Computed values

cubic ZrCu4Al in F-43m
functional: HSE06
remark: doubtful: it includes the strain energy of another functional's geometry
formation energy per atom: -0.16 eV atom⁻¹